DFT results

Q: What does r²SCAN give for In2Al2PAs3 in Cm?
A: The average distance from the In site to its 4 nearest neighbors is 2.588 Å.

Q: What does r2SCAN+D3(BJ) give for In2S3 in C2/m?
A: The average distance from the In site to its 4 nearest neighbors is 2.471 Å.

Q: What does r²SCAN give for In2B2AsP3 in Pm?
A: The average distance from the In site to its 4 nearest neighbors is 2.511 Å.

Q: What does HSE06+D3 give for InBr2 in C2/m?
A: The average distance from the In site to its 4 nearest neighbors is 2.648 Å.

Task: estimate the r²SCAN result for InAl3P2Sb2 in Cm.
Answer: average distance from the In site to its 4 nearest neighbors 2.677 Å